Task: estimate the r2SCAN meta-GGA result for Nd₂Al₃Ge₄ (space group No. 64).
Answer: second-order elastic constant C44 61.5 GPa, second-order elastic constant C55 43.3 GPa and second-order elastic constant C66 45.5 GPa

Q: What does r2SCAN meta-GGA give for CeNiIn4 (space group Cmcm)?
A: The formation energy from the elements is -0.46 eV per atom.

Q: What does r2SCAN+rVV10 give for Cs₄HBrCl₂ (space group No. 10)?
A: The VB1–VB2 splitting is 2.03 eV.

Task: estimate the r2SCAN meta-GGA result for Sc₂Ni₉Al (space group No. 123).
Answer: second-order elastic constant C11 249 GPa, second-order elastic constant C12 129 GPa, second-order elastic constant C13 141 GPa, second-order elastic constant C33 240 GPa, second-order elastic constant C44 116 GPa and second-order elastic constant C66 110 GPa

Q: What does r2SCAN meta-GGA give for Ca₃Ag₉Ga₂ (space group No. 71)?
A: The resistivity–mean free path product along the worst axis is 25.9 ×10⁻¹⁶ Ω m².

Q: What does r2SCAN meta-GGA give for Pd₆PtBi₂ (space group No. 12)?
A: The second-order elastic constant C11 is 185 GPa, the second-order elastic constant C12 is 137 GPa, the second-order elastic constant C13 is 125 GPa, the second-order elastic constant C22 is 177 GPa, the second-order elastic constant C23 is 128 GPa and the second-order elastic constant C33 is 189 GPa.

Task: estimate the r2SCAN meta-GGA result for Ti₃In₂Al (space group No. 123).
Answer: formation energy from the elements -0.32 eV per atom

Q: What does r2SCAN meta-GGA give for Cu2O(SO4) (space group C2/m)?
A: The EFG Vzz (S) is -1.89 ×10²¹ V/m², the EFG asymmetry (S) is 0.88, the magnitude of CQ(S) is 3.17 MHz and the highest zero-field quadrupole resonance frequency of the S nuclei is 1.78 MHz.

Task: estimate the r2SCAN+rVV10 result for orthorhombic BaI₂.
Answer: EFG Vzz (Ba) -4.32 ×10²¹ V/m², EFG asymmetry (Ba) 0.79, magnitude of CQ(Ba) 24.7 MHz and highest zero-field quadrupole resonance frequency of the Ba nuclei 13.6 MHz

Task: estimate the r2SCAN+rVV10 shifted to the HSE06 gap result for ZnIBr (space group No. 46).
Answer: refractive index extrapolated to infinite wavelength 1.94, high-frequency dielectric constant 3.77, n(589 nm) 2.00, double refraction at long wavelengths 0.080, birefringence at 589 nm 0.088 and Abbe no. 24

Q: What does HSE06 hybrid DFT give for Cs2NbBr6 (space group Fm-3m)?
A: The calculated energy gap is 1.43 eV.

Task: estimate the r2SCAN+rVV10 result for Rb3CeBi2Te6 (space group C2/m).
Answer: mean Bader basin volume V_Bader of Rb 30.2 Å³, mean Bader basin volume V_Bader of Ce 23.3 Å³, mean Bader basin volume V_Bader of Bi 26.8 Å³ and mean Bader basin volume V_Bader of Te 49.7 Å³

Task: estimate the r2SCAN+U shifted to the HSE06 gap result for CrZrSbO₆ (space group No. 102).
Answer: ordinary refractive index at 589 nm 2.04 and refractive index nc at 589 nm 2.17

Q: What does r2SCAN+rVV10 give for KTlIn₂Cl₄ (space group No. 10)?
A: The effective electron mass in the b direction is 0.27 m_0, the conduction-band effective mass along the [101] axis is 0.34 m_0 and the conduction-band effective mass along the [10−1] axis is 0.89 m_0.

Q: What does r2SCAN meta-GGA give for Ca₂Ir₃PtSn₄ (space group No. 115)?
A: The density of states at the Fermi energy including spin-orbit interaction is 0.54 per eV per atom.

Q: What does r2SCAN+rVV10 give for KZnGaBr₄ (space group No. 11)?
A: The average volume per atom is 30.4 A^3/atom.

Q: What does r2SCAN meta-GGA give for CaCuAu₄Zn₂ (space group No. 166)?
A: The resistivity–mean free path product along the worst axis is 27.1 ×10⁻¹⁶ Ω m².

Q: What does r2SCAN meta-GGA give for La₄Ge₃ (space group No. 220)?
A: The closest La–Ge contact distance is 3.08 angstrom.

Q: What does r2SCAN shifted to the HSE06 gap give for PdCr6S8 (space group R-3)?
A: The calculated onset–gap separation (E_onset − E_gap) is 0.32 eV, the optical absorption edge at 10 μm⁻¹ (direct transitions only) is 0.92 eV, the α at 589 nm (direct transitions only) is 29 per μm and the photovoltaic efficiency limit of a 0.5 μm film from direct optical transitions is 13.5 %.

Q: What does r2SCAN+rVV10 give for C₁₄H₂₀N₂S₂ (space group No. 14)?
A: The calculated Eg^dir is 2.59 eV.

Q: What does r2SCAN meta-GGA give for Pd₄BiSe (space group No. 74)?
A: The average QTAIM charge of Pd is -0.10 e, the average QTAIM charge of Bi is 0.57 e and the average QTAIM charge of Se is -0.17 e.

Q: What does r2SCAN meta-GGA give for PdAg2Ga8 (space group C2/m)?
A: The hyperbolic window width is 0.00 eV and the average interband ε₂ between 800 and 2500 nm is 65.

Q: What does r2SCAN meta-GGA give for Sc5Ni4Pt (space group P4/mmm)?
A: The hyperbolic window width is 0.00 eV and the average interband ε₂ between 800 and 2500 nm is 12.

Q: What does r2SCAN meta-GGA give for SrCu2SeS (space group Cmcm)?
A: The reflectance dip wavelength is 430 nm and the reflectance at the dip is 24 %.